Computed values

C12H11Cl3CoN6 (space group P-1), under 2 GPa pressure by OFR2 => net moment 0.09 μB per atom
Fe4MnPdPt4Ni2 (space group P4mm) by HSE06 hybrid DFT => net moment 1.76 μB per atom